Calculated properties

[transition-state theory on RPBE//r²SCAN+rVV10] α-cristobalite SiO₂(101) with a single-silanol surface concentration of 4.9 × 10¹⁴ cm⁻², reaction O-SiMe2Cl* + H2O → O-SiMe2(OH)* + HCl (co-reactant's ligand exchange; following O-H* + SiMe2Cl2 → O-SiMe2Cl* + HCl; the grafted Si is bonded to one O of the surface), lateral cell size 1.63 nm² (remark: r2SCAN+rVV10 missed its lab check on barriers; a higher saddle may lie on the way): decadic logarithm of the rate of passage over the barrier (s⁻¹ per empty site) starting from gas at 1 Torr and 100 °C = -12.8, decadic logarithm of the rate of passage over the barrier (s⁻¹ per empty site) starting from gas at 1 Torr and 200 °C = -10.0, decadic logarithm of the rate of passage over the barrier (s⁻¹ per empty site) starting from gas at 1 Torr and 300 °C = -8.2, decadic logarithm of the rate of passage over the barrier (s⁻¹ per empty site) starting from gas at 1 Torr and 400 °C = -6.8, log_10 k(100 °C) for barrier crossing by the adsorbed reactant (k in s⁻¹) = -6.1, log_10 k(200 °C) for barrier crossing by the adsorbed reactant (k in s⁻¹) = -2.5